## In5Ga2N7 (indium gallium nitride) (space group R3m, rhombohedral)
MACE-MPA-0 (machine-learned potential) results
volume: 14.9 Å³ per atom

## Bi3Sb2Se (space group Immm, orthorhombic)
r2SCAN+SOC results
volume: 31.4 Å³ per atom

## In3Al2N3As2 (space group Cm, monoclinic)
AM05 results
volume: 17.7 Å³ per atom

## GeTi4S7Se3 (space group P3m1, trigonal)
rev-vdW-DF2 results
volume: 19.9 Å³ per atom